{"formula": "aluminum nitride (AlN)", "case": "N monovacancy complexed with Al-site Si (V_N–Si_Al), charge -1, spin 1/2, about Cs symmetry, nucleus: Al with 4 N at 1.89 to 1.91 Å, 3.33 Å from the atom with the most spin, mean of 2 alike", "xc": "DD-PBE0 on HSE06 geometries", "²⁷Al CQ [MHz]": -2.40, "Voronoi spin population of the atom [electrons]": 0.006}
{"formula": "θ-alumina", "sg": "C2/m, monoclinic", "case": "Al monovacancy complexed with O-site N (V_Al–N_O), charge +3, spin 1/2, on the Al site with 4 O at a mean 1.77 Å and the O site with 3 Al at a mean 1.83 Å, about Cs symmetry, nucleus: Al with 6 O at 1.82 to 2.17 Å, 3.08 Å from the atom with the most spin", "xc": "r2SCAN on HSE06 geometries", "²⁷Al CQ [MHz]": 4.47, "Voronoi spin population of the atom [electrons]": 0.003}